{"compound": "interstitial O2 in a-InGaZnO with In:Ga:Zn = 3:2:1", "system": "at a site beside a void where it rests at charge 0 as a triplet O2 molecule, with O bonded to In at 2.63 Å, and O bonded to no metal", "method": "DD-PBE0", "remark": "a learned potential made the glass; not checked against measurements, and a related check on crystals missed; one site in one model", "defect correlation energy U_eff [eV]": 0.89}
{"compound": "N_O in amorphous In-Ga-Zn-O (In:Ga:Zn = 2:3:1)", "system": "at an O site originally bonded to Ga at 1.84 Å, Ga at 1.87 Å, In at 2.07 Å", "method": "r2SCAN", "remark": "a learned potential made the glass; not checked against measurements, and a related check on crystals missed; a single hole may be bound too weakly; one site in one model", "defect correlation energy U_eff [eV]": 0.87}
{"compound": "N on O's site in amorphous In-Ga-Zn oxide (In:Ga:Zn = 4:2:3)", "system": "at an O site originally bonded to Ga at 1.88 Å, Zn at 2.05 Å, Zn at 2.06 Å, In at 2.41 Å", "method": "DD-PBE0", "remark": "a learned potential made the glass; not checked against measurements, and a related check on crystals missed; a single hole may be bound too weakly; one site in one model", "defect correlation energy U_eff [eV]": -0.63}
{"compound": "interstitial O near the a-HfO2/a-InGaZn4O7 interface", "system": "3.1 Å into the amorphous InGaZn4O7 from interface 1, bonded to 1 Ga + 1 In + 2 Zn at charge 0, bonded to 1 Ga + 1 In + 2 Zn at charge -2", "method": "TASK", "remark": "one site in one model; includes a wider rearrangement of the stack; the same calculation in HSE06 missed its lab check", "effective electron correlation energy, U_eff, of the defect in charge state -1 [eV]": -0.14}
{"compound": "O interstitial in amorphous Ga-Zn-O (Ga:Zn = 2:1)", "system": "at a site where it rests at charge 0 as a peroxide ion, with O bonded to Ga at 1.94 Å, Ga at 1.96 Å, and O bonded to Ga at 1.89 Å, Zn at 2.33 Å", "method": "HSE06 (relaxed in HSE06)", "remark": "a learned potential made the glass; not checked against measurements, and a related check on crystals missed; one site in one model", "defect correlation energy U_eff [eV]": 0.03}
{"compound": "interstitial C near the interface of SiO2 on the polar faces of 4H-SiC", "system": "0.5 Å into the 4H-SiC from interface 1, the Si face, (0001), of 4H-SiC against SiO2, bonded to 2 C + 1 Si at charge +2, bonded to 1 C + 3 Si at charge -2", "method": "HISS", "remark": "one site in one model; the same calculation in HSE06 missed its lab check", "effective electron correlation energy, U_eff, of the defect in charge state +1 [eV]": 0.55}
{"compound": "N on O's site in amorphous In-Ga-Zn oxide (In:Ga:Zn = 2:1:2)", "system": "at an O site originally bonded to Zn at 1.96 Å, In at 2.10 Å, In at 2.18 Å, In at 2.33 Å", "method": "r2SCAN", "remark": "a learned potential made the glass; not checked against measurements, and a related check on crystals missed; a single hole may be bound too weakly; one site in one model; may include the glass's own relaxation; includes a lasting rearrangement of the glass", "defect correlation energy U_eff [eV]": -0.17}
{"compound": "an interstitial O2 molecule in amorphous In-Zn oxide (In:Zn = 2:1)", "system": "at a site beside a void where it rests at charge 0 as a triplet O2 molecule, with O bonded to no metal, and O bonded to no metal", "method": "HSE06", "remark": "a learned potential made the glass; not checked against measurements, and a related check on crystals missed; one site in one model", "defect correlation energy U_eff [eV]": 0.94}
{"compound": "an O vacancy near the interface of monoclinic HfO2(001) on amorphous SiO2", "system": "2.6 Å into the monoclinic HfO2 from interface 2, at a site bonded to 4 Hf", "method": "r2SCAN", "remark": "one site in one model; the same calculation in HSE06 missed its lab check", "effective electron correlation energy, U_eff, of the defect in charge state +1 [eV]": 0.23}
{"compound": "V_Ge near the fully strained Si0.75Ge0.25/Si(001) heterointerface", "system": "4.9 Å into the Si0.75Ge0.25 from interface 1, at a site bonded to 1 Ge + 3 Si", "method": "TASK", "remark": "one site in one model; the same calculation in HSE06 missed its lab check", "effective electron correlation energy, U_eff, of the defect in charge state +1 [eV]": 0.02, "effective electron correlation energy, U_eff, of the defect in charge state 0 [eV]": 0.68, "effective electron correlation energy, U_eff, of the defect in charge state -1 [eV]": 0.17}
{"compound": "interstitial O near the interface of amorphous HfO2 on amorphous InGaZnO4", "system": "1.8 Å into the amorphous HfO2 from interface 1, bonded to 3 Hf at charge +2, bonded to 1 Ga + 2 Hf + 1 In at charge -2", "method": "HISS", "remark": "one site in one model; the defect moves or rebonds away from this site; the same calculation in HSE06 missed its lab check", "effective electron correlation energy, U_eff, of the defect in charge state 0 [eV]": 1.76}
{"compound": "Si dangling bond (backed by three Si) near the interface of HfO2/nitrided SiO2 on Si(001)", "system": "0.5 Å into the Si from interface 4, the lower (001) face of Si against SiO2", "method": "HSE06", "remark": "one site in one model; this method failed its lab check", "effective electron correlation energy, U_eff, of the defect in charge state 0 [eV]": 0.91}